Q: What does PBE0-D3(BJ)/SMD//B3LYP-D4 give for the aqueous cleavage of the Si-Si bond of SiF3-SiH(SiH3)2 (a cluster model of silicon) by OH⁻ (3 further explicit waters, etchant at 1 mol/L, associative path) (remark: this method missed its lab check)?
A: The Gibbs free energy barrier at 25 °C (largest rise from the reactants or any preceding minimum) is 51.4 kJ mol⁻¹ and the base-10 logarithm of the per-bond Eyring rate in s⁻¹ at 25 °C and an etchant concentration of 1 mol L⁻¹ is 3.8.

Q: What does ωB97M-V/C-PCM//B3LYP-D4 give for H3O⁺-mediated Si–O bond hydrolysis in SiF3–OSi(OH)3 (SiO2 cluster model) in aqueous solution (6 further explicit waters, etchant at 1 mol/L, associative path) (remark: this method missed its lab check; probably too high, as the hydronium must stay beside the bond)?
A: The Gibbs free energy barrier at 25 °C (largest rise from the reactants or any preceding minimum) is 59.6 kJ mol⁻¹ and the base-10 logarithm of the per-bond Eyring rate in s⁻¹ at 25 °C and an etchant concentration of 1 mol L⁻¹ is 2.4.

Task: estimate the ωB97M-V/SMD//B3LYP-D4 result for the aqueous cleavage of the Si-C bond of Si(CH3)(OH)2-CH3 (a cluster model of a low-k organosilicate) by acid hydrolysis with H3O⁺ (3 further explicit waters, etchant at 1 mol/L, an alternative to the lowest path found, direct path with no adduct) (remark: this method missed its lab check; probably too high, as the hydronium must stay beside the bond).
Answer: Gibbs free energy barrier at 25 °C (largest rise from the reactants or any preceding minimum) 174.5 kJ mol⁻¹

Q: What does ωB97M-V/SMD//B3LYP-D4 give for the oxidative attack of aqueous H2O2, accompanied by the F⁻ ion, on the Si–Ge bond of the SiGe model cluster Si(GeH3)2(OH)-GeH3 (3 further explicit waters, etchant at 1 mol/L, its parts already together, an alternative to the lowest path found, multistep oxidation) (remark: this method missed its lab check; rough, as a constrained structure stands in for a saddle; ωB97M-V's barriers for Ge and SiGe are far above those from measured etch rates)?
A: The Gibbs free energy barrier at 25 °C (largest rise from the reactants or any preceding minimum) is 79.7 kJ mol⁻¹.

Q: What does PBE0-D3(BJ)/SMD//B3LYP-D4 give for the aqueous cleavage of the Si-N bond of SiF3-NHSiH3 (a cluster model of silicon nitride) by acid hydrolysis with H3O⁺ (6 further explicit waters, etchant at 1 mol/L, associative path) (remark: this method missed its lab check; ωB97M-V's Si-N barriers are far below those from measured etch rates)?
A: The Gibbs free energy barrier at 25 °C (largest rise from the reactants or any preceding minimum) is 38.6 kJ mol⁻¹ and the base-10 logarithm of the per-bond Eyring rate in s⁻¹ at 25 °C and an etchant concentration of 1 mol L⁻¹ is 6.0.

Task: estimate the PBE0-D3(BJ)/SMD//B3LYP-D4 result for the aqueous cleavage of the Si-Si bond of Si(SiH3)F2-SiH3 (a cluster model of silicon) by HF2⁻ (1 further explicit water, etchant at 1 mol/L, associative path) (remark: this method missed its lab check; with so few waters the barrier may be far off).
Answer: Gibbs free energy barrier at 25 °C (largest rise from the reactants or any preceding minimum) 64.2 kJ mol⁻¹ and base-10 logarithm of the per-bond Eyring rate in s⁻¹ at 25 °C and an etchant concentration of 1 mol L⁻¹ 1.5

Q: What does r2SCAN-D4/SMD//B3LYP-D4 give for the aqueous cleavage of the Si-O bond of Si(CH3)(OH)2-OSi(OH)3 (a cluster model of a low-k organosilicate) by HF2⁻ with NH4⁺ (3 further explicit waters, etchant at 1 mol/L, its parts already together, associative path) (remark: this method missed its lab check)?
A: The Gibbs free energy barrier at 25 °C (largest rise from the reactants or any preceding minimum) is 53.1 kJ mol⁻¹ and the per-bond log10 TST rate (rate in s⁻¹) for 1 M preassociated etchant at T = 25 °C is 3.5.

Task: estimate the PBE0-D3(BJ)/SMD//B3LYP-D4 result for the aqueous cleavage of the Al-As bond of Al(OH)2(H2O)-AsH2 (a cluster model of AlAs) by acid hydrolysis with H3O⁺ (3 further explicit waters, etchant at 1 mol/L, hydrolysis) (remark: this method missed its lab check; the metal has fewer neighbors than in many solids, so may react far more easily than its film; the metal may hold too few waters; ωB97M-V's barriers on metals are below measured ones).
Answer: Gibbs free energy barrier at 25 °C (largest rise from the reactants or any preceding minimum) 56.6 kJ mol⁻¹ and base-10 logarithm of the per-bond Eyring rate in s⁻¹ at 25 °C and an etchant concentration of 1 mol L⁻¹ 2.9

Task: estimate the DLPNO-CCSD(T)/CBS//B3LYP-D4 plus ωB97M-V/SMD solvation result for NH2O⁻ attack on Si(SiH3)2F-H (a cluster representing silicon) with Si–H cleavage in water (3 further explicit waters, etchant at 1 mol/L, associative path) (remark: this method missed its lab check).
Answer: Gibbs free energy barrier at 25 °C (largest rise from the reactants or any preceding minimum, including off-path minima) 85.0 kJ mol⁻¹ and base-10 logarithm of the per-bond Eyring rate in s⁻¹ at 25 °C and an etchant concentration of 1 mol L⁻¹ -2.1

Task: estimate the ωB97M-V/SMD//B3LYP-D4 result for the oxidation of the Si–Si bond in the silicon cluster model SiF3-SiH2F by HO2⁻ in aqueous solution (3 further explicit waters, etchant at 1 mol/L, multistep oxidation) (remark: this method missed its lab check).
Answer: Gibbs free energy barrier at 25 °C (largest rise from the reactants or any preceding minimum) 47.1 kJ mol⁻¹ and base-10 logarithm of the per-bond Eyring rate in s⁻¹ at 25 °C and an etchant concentration of 1 mol L⁻¹ 4.5

Q: What does LC-ωPBE-D3(BJ)/SMD//B3LYP-D4 give for the aqueous cleavage of the W-O bond of WO2(OH)-OWO2OH (a cluster model of WO3) by Cl⁻ (3 further explicit waters, etchant at 1 mol/L, a path on which the metal first binds the new group) (remark: this method missed its lab check; rough, as its top isn't a saddle; the metal has fewer neighbors than in many solids, so may react far more easily than its film; the metal may hold too few waters; ωB97M-V's barriers on metals are below measured ones; forms with a further bridge, which can be much lower, were left out)?
A: The Gibbs free energy barrier at 25 °C (largest rise from the reactants or any preceding minimum) is 43.5 kJ mol⁻¹ and the base-10 logarithm of the per-bond Eyring rate in s⁻¹ at 25 °C and an etchant concentration of 1 mol L⁻¹ is 5.2.

Task: estimate the LC-ωPBE-D3(BJ)/SMD//B3LYP-D4 result for H2O2-mediated Ge–O bond scission in the GeO model cluster Ge(OH)-OGeOH in water without cleavage of the etchant's O–O bond (3 further explicit waters, etchant at 1 mol/L, associative path) (remark: this method missed its lab check).
Answer: Gibbs free energy barrier at 25 °C (largest rise from the reactants or any preceding minimum, including off-path minima) 35.1 kJ mol⁻¹ and base-10 logarithm of the per-bond Eyring rate in s⁻¹ at 25 °C and an etchant concentration of 1 mol L⁻¹ 6.7

Task: estimate the ωB97M-V/C-PCM//B3LYP-D4 result for the aqueous cleavage of the Si-N bond of Si(NHSiH3)2(NH2)-NH2 (a cluster model of silicon nitride) by HF with H3O⁺ (3 further explicit waters, etchant at 1 mol/L, its parts already together, a second alternative to the lowest path found, associative path) (remark: this method missed its lab check; rough, as a constrained structure stands in for a saddle; ωB97M-V's Si-N barriers are far below those from measured etch rates).
Answer: Gibbs free energy barrier at 25 °C (largest rise from the reactants or any preceding minimum) 27.5 kJ mol⁻¹

Task: estimate the ωB97M-V/C-PCM//B3LYP-D4 result for the aqueous cleavage of the Si-N bond of SiF3-N(SiH3)2 (a cluster model of silicon nitride) by H3PO4 (4 further explicit waters, etchant at 1 mol/L, associative path) (remark: this method missed its lab check; ωB97M-V's Si-N barriers are far below those from measured etch rates).
Answer: Gibbs free energy barrier at 25 °C (largest rise from the reactants or any preceding minimum) 42.7 kJ mol⁻¹ and base-10 logarithm of the per-bond Eyring rate in s⁻¹ at 25 °C and an etchant concentration of 1 mol L⁻¹ 5.3

Q: What does PBE0-D3(BJ)/SMD//B3LYP-D4 give for Ge–O bond cleavage of the Ge(GeH3)(OH)2–OGeH3 cluster (native GeOx model) by HCl in water (3 further explicit waters, etchant at 1 mol/L, its parts already together, associative path) (remark: this method missed its lab check)?
A: The Gibbs free energy barrier at 25 °C (largest rise from the reactants or any preceding minimum) is 21.4 kJ mol⁻¹ and the per-bond log10 TST rate (rate in s⁻¹) for 1 M preassociated etchant at T = 25 °C is 9.1.

Task: estimate the DLPNO-CCSD(T)/CBS//B3LYP-D4 plus ωB97M-V/SMD solvation result for the aqueous cleavage of the Si-O bond of Si(OSiH3)F2-OSiH3 (a cluster model of SiO2) by HF2⁻ (2 further explicit waters, etchant at 1 mol/L, an alternative to the lowest path found, associative path) (remark: this method missed its lab check).
Answer: Gibbs free energy barrier at 25 °C (largest rise from the reactants or any preceding minimum) 41.5 kJ mol⁻¹